First-principles data

crystal	space group	system	functional	remark	energy relative to the P-4m2 order with 44% unlike pairs [meV/atom]
In3P2As	P-4m2, no. 115	P-4m2 order with 22% unlike pairs	DFT-LDA	doubtful: it includes the strain energy of another functional's geometry	-0.433